DFT results

Fe₃Co₄NiGa₂ intermetallic (space group R3m, #160) | DFT (PBEsol) (remark: the magnetic order is undecided) | largest atomic moment: 2.74 μB | magnetisation: 1.47 T | size of the spin polarisation at Fermi level: 64 % | lead of parallel spins over the best other order: 4 meV per magnetic atom
europium thorium rhodium hydride EuThRh₂H₆ (space group Fm3̄m, #225) | DFT (r2SCAN) | largest atomic moment: 6.71 μB | magnetisation: 0.82 T | size of the spin polarisation at Fermi level: 18 % | lead of parallel spins over the best other order: 22 meV per magnetic atom
rubidium sodium iron oxide RbNaFeO₃ (space group Cmcm, #63) | r²SCAN+U | largest atomic moment: 3.14 μB | magnetisation: 0.00 T | lead of parallel spins over the best other order: -87 meV per magnetic atom
potassium chromium chloride K₂CrCl₄ (space group Cmce, #64) | r²SCAN+rVV10 (remark: the magnetic order is undecided) | largest atomic moment: 3.43 μB | magnetisation: 0.25 T | lead of parallel spins over the best other order: 0.0 meV per magnetic atom
Fe2Co3IrSi2 (space group P-4m2) | DFT (r2SCAN) | largest atomic moment: 3.16 μB | magnetisation: 1.45 T | size of the spin polarisation at Fermi level: 20 % | lead of parallel spins over the best other order: 90 meV per magnetic atom
RbMoBr4 (space group P4/mmm) | r²SCAN+U+rVV10 | largest atomic moment: 2.27 μB | magnetisation: 0.00 T | lead of parallel spins over the best other order: -66 meV per magnetic atom
yttrium scandium iron boride YScFe₄B₄ (space group P4/mmm, #123) | DFT (r2SCAN) | largest atomic moment: 1.85 μB | magnetisation: 0.00 T | size of the spin polarisation at Fermi level: 0.0 % | lead of parallel spins over the best other order: -6 meV per magnetic atom
cobalt titanium sulfide CoTi₂S₄ (space group C2/m, #12) | DFT (r2SCAN) | largest atomic moment: 1.76 μB | magnetisation: 0.00 T | size of the spin polarisation at Fermi level: 0.0 % | lead of parallel spins over the best other order: -26 meV per magnetic atom